First-principles data

PBE0-D3(BJ) predicts that gaseous Sr(acnac)2 (acnac: 4-methylamino-3-penten-2-onato) has a central-atom-to-ligand Sr-N distance of 2.498 Å, a central-atom-to-ligand Sr-O distance of 2.348 Å, an IAO atomic charge at the Sr center of 1.82 e and a central-atom Sr charge from Bader charge analysis of 1.66 e.